DFT results

bare NiAl(110), surface Ni atom (bonded to 6 Al and 4 Ni, and to N of the adsorbate; level with the adsorbate-free surface's top heavy atom) beside intact adsorbed NH2, coverage 1.08 per nm² | PBEsol ΔSCF on r2SCAN+rVV10 geometries (remark: its lab check passed, but had no case like this) | Ni 2p3/2 XPS peak position on a Fermi-referenced binding-energy scale calibrated with one measured line 852.52 eV | binding energy offset of the nickel 2p3/2 photoemission peak from the substrate's own peak -0.35 eV
clean NiSi(010) surface (indexed in Pnma with b as the shortest axis), surface Ni atom (bonded to H and 5 Si, and to Si of the adsorbate; 0.2 Å above the adsorbate-free surface's top heavy atom) beside reacted SiH3Cl (split into SiH3 (on Ni and Si) and Cl (on Si)), coverage 0.89 per nm² | r2SCAN ΔSCF on r2SCAN+rVV10 geometries (remark: its lab check passed, but had no case like this; the thin slab distorts; the surface is metastable, as it has a lower form; its calibration, in a metal, may not carry over; other products may be lower) | Ni 2p3/2 XPS peak position on a Fermi-referenced binding-energy scale calibrated with one measured line 853.18 eV